Calculated properties

compound & symmetry & system & method & remark & result \\
\hline
L12 PtNi$_{3}$ & Pm$\bar{3}$m, No. 221 & platinum-site copper, 1 in 8 & r2SCAN+rVV10 & doubtful: the cells may be in different spin or electronic states, so their differences needn't come from the stated change & density of states within about 0.4 eV of the Fermi energy 1.049 states/eV per atom; electron spin polarization in an energy window around E$_{F}$ -68.53 %; cell spin magnetic moment 21.86 μB; largest local magnetic moment (spin contribution) 0.856 μB \\
MoAl(110) slab & Fd$\bar{3}$m, No. 227 & 8.7 Å film & PBEsol & - & E$_{vac}$ − E$_{F}$ 4.69 eV \\
SrTaF$_{7}$ & P2$_{1}$/m, No. 11 & - & DD-r2SCANH & - & theoretical largest spacing between adjacent energy levels near the Fermi level 11.00 eV; theoretical HOMO-LUMO gap 11.00 eV \\
IrSF & P3m1, No. 156 & nanosheet, 1 layer & r2SCAN+D3(BJ) & doubtful & electron affinity 3.78 eV \\
Al$_{6}$PAs$_{5}$ & Cm, No. 8 & - & PBEsol & - & bulk elastic modulus 75 GPa \\
Sc$_{3}$TaNb$_{2}$C$_{6}$(010) slab & C2/m, No. 12 & 14.3 Å film & rev-vdW-DF2 & - & theoretical energy gap 0.00 eV \\
3C-AlN & - & aluminum-site tellurium, 1 in 27 & r2SCAN+rVV10 & doubtful & cell spin magnetic moment 0.335 μB; largest local magnetic moment (spin contribution) 0.035 μB \\
Mo$_{3}$S$_{2}$Se$_{4}$ & - & sulfur-site arsenic (site 2 of 2) in a sheet, 16.7% As & PBEsol & doubtful: the moment doesn't fit the electron count, so bands are partly filled on this k-mesh & theoretical largest spacing between adjacent energy levels near the Fermi level 1.560 eV; theoretical HOMO-LUMO gap 0.000 eV \\
TiTaAl(10$\bar{1}$0) slab & P6$_{3}$/mmc, No. 194 & 7.9 Å film & PET-OMat-S (machine-learned potential) & - & surface energy γ 2.21 J/m^2 \\
CuInTe2 & I-42d & W substituting for In, 1 in 8 & r²SCAN & - & unit cell dimension a 6.215 Å; lattice constant c 12.42 Å; average nearest-neighbor distance at the 4-coordinate dopant site 2.639 Å; ΔV/V (per-atom volumes) -1.155 % \\
Pd$_{6}$NiAg & P4/mmm, No. 123 & - & HISS & doubtful: the cells may be in different spin or electronic states, so their differences needn't come from the stated change & density of states within about 0.4 eV of the Fermi energy 0.388 states/eV per atom; electron spin polarization in an energy window around E$_{F}$ -54.10 %; largest local magnetic moment (spin contribution) 1.547 μB \\
ZrRhAs & F-43m & neutral Rh interstitial, 24-atom cell & DD-r2SCANH & doubtful & theoretical largest spacing between adjacent energy levels near the Fermi level 0.325 eV; theoretical HOMO-LUMO gap 0.000 eV \\
ordered In$_{0.625}$Al$_{0.375}$As$_{0.5}$Sb$_{0.5}$ & R3m, No. 160 & - & PBEsol & - & theoretical HOMO-LUMO gap 0.000 eV \\
MgZr$_{2}$In & I4/mmm, No. 139 & - & r²SCAN & - & density of states within about 0.2 eV of the Fermi energy 0.852 states/eV per atom; Fermi-surface average of v$_{F}$ 3.868 10⁵ m/s \\
stannite Cu$_{2}$ZnGeSe$_{4}$ & - & selenium-site silicon, 1 in 16 & PBEsol & - & substitution energy 1.97 eV \\
Ba$_{2}$Pt$_{3}$ZnSi$_{4}$ & P$\bar{4}$m2, No. 115 & neutral silicon interstitial, 30-atom cell, from the pure elements & HSE06 & doubtful: it includes the strain energy of another functional's geometry & defect formation enthalpy ΔH$_{f}$ 1.12 eV \\
ordered Hf$_{0.75}$Ti$_{0.25}$Bi & Pmmn, No. 59 & neutral hafnium vacancy defect (next to 5 Bi, 3 Hf and 1 Ti), 32-atom cell & r2SCAN+D3(BJ)-ATM & - & density of states within about 0.4 eV of the Fermi energy 0.709 states/eV per atom \\
Nb3CN2 & P-62m & (10-10) surface, 13.3 Å film & PBEsol & - & theoretical energy gap 0.00 eV \\
ScZr2Zn6 & P6/mmm & - & r2SCAN+rVV10 & - & volume 16.9 Å^3/atom \\
Ni$_{3}$Pd$_{3}$C$_{2}$ & C2, No. 5 & - & LDA & - & density of states within about 0.4 eV of the Fermi energy 0.522 states/eV per atom \\
In5Ga3Se5S3 & P3m1 & Hg substituting for Ga (site 2 of 3), 11.1% Hg & HSE06+D3(BJ) & - & theoretical largest spacing between adjacent energy levels near the Fermi level 0.726 eV; theoretical HOMO-LUMO gap 0.000 eV; largest local magnetic moment (spin contribution) 0.088 μB \\
ordered GaP$_{0.5}$As$_{0.5}$ & P$\bar{4}$m2, No. 115 & neutral gallium-on-arsenic antisite, 32-atom cell & LDA & - & largest local magnetic moment (spin contribution) 0.000 μB \\
chalcopyrite CuInSe$_{2}$ & - & indium-site arsenic, 25% As & LDA & - & theoretical HOMO-LUMO gap 0.000 eV \\
Ag$_{4}$SnBi & F$\bar{4}$3m, No. 216 & bismuth-site indium, 1 in 4 & PBEsol & - & density of states within about 0.4 eV of the Fermi energy 0.310 states/eV per atom \\